Simulation summary

bare (100) face of TiN, reaction [C4H10N]* + Mo(CO)6 → [C4H10N]Mo(CO)5* + CO at a full inhibitor layer of butylamine (bound by BuNH2 → C4H10N* + ½ H2; 5.6 per nm²), less one molecule per cell,, 1.78 nm² supercell, gas pressure 10 Pa / transition-state theory on r2SCAN+rVV10 (remark: not checked against measurements; from a constrained structure, not a true saddle; with estimated vibrations) / Ea(from adsorbed state, 250 °C) in the Arrhenius rate law: 1.78 eV / log10(A / s⁻¹) for the reaction from the adsorbed state at 250 °C: 13.1 / base-10 logarithm of the unimolecular rate constant from the adsorbed state in s⁻¹ at 250 °C: -4.0 / log10(k_rev/s⁻¹) at 250 °C: 3.7 / log10 of the reactive sticking probability at 250 °C: -18.3
amorphous HfO2 with 6.7 OH per nm², reaction O-H* + Hf(MeCp)2Me2 → O-Hf(MeCp)Me2* + MeCpH (Hf(MeCp)2Me2 = dimethylbis(methylcyclopentadienyl)hafnium) at a full inhibitor layer of acetylacetone (enol) (bound by Hacac + OH* → C5H7O2* + H2O; 3.3 per nm²), 1.19 nm² cell, gas at 10 Pa / transition-state theory on optB88-vdW//r2SCAN+rVV10 (remark: not checked against measurements; from a constrained structure, not a true saddle; one patch of a glass that a learned potential made; the final products' energy is unknown; with estimated vibrations) / log10 of the net rate per site in s⁻¹ at 150 °C, ignoring competing reactions: -48.9 / log10 of the net rate per site in s⁻¹ at 250 °C, ignoring competing reactions: -40.1 / log10 of the net rate per site in s⁻¹ at 350 °C, ignoring competing reactions: -34.1
clean W(110) surface, reaction [C4H9S]* + Ta(NtBu)(NMe2)3 → NMe2* + [C4H9S]Ta(NtBu)(NMe2)2 (Ta(NtBu)(NMe2)3 = (tert-butylimido)tris(dimethylamido)tantalum) at a full inhibitor layer of butanethiol (bound by BuSH → C4H9S* + ½ H2; 6.1 per nm²), less one molecule per cell,, 1.48 nm² supercell, gas pressure 10 Pa / transition-state theory on r2SCAN+rVV10 (remark: not checked against measurements; from a constrained structure, not a true saddle; the final products' energy is unknown; the reference layer relaxed to a lower form; with estimated vibrations) / log10 of the net rate per site in s⁻¹ at 150 °C, ignoring competing reactions: -66.8 / log10 of the net rate per site in s⁻¹ at 250 °C, ignoring competing reactions: -55.3 / log10 of the net rate per site in s⁻¹ at 350 °C, ignoring competing reactions: -47.5
amorphous Al₂O₃ film surface with an areal OH density of 7.2/nm², bis(acetylacetonato)dioxomolybdenum adsorbed on a full inhibitor layer of aniline (bound by aniline + OH* → C6H6N* + H2O; 4.5 per nm²), A = 1.11 nm² per cell / rev-vdW-DF2//r2SCAN+rVV10 (remark: not checked against measurements; crowded by its periodic images; one patch of a glass that a learned potential made; the slab has a lower form) / energy change on adsorption of the intact molecule (negative if bound): -0.74 eV